Within r2SCAN, the neutral point defect V_Zn in orthorhombic Mg5ZnO6 (No. 38) (48 atoms per supercell) is found to have a largest local spin magnetic moment μ_spin of 0.209 μ_B.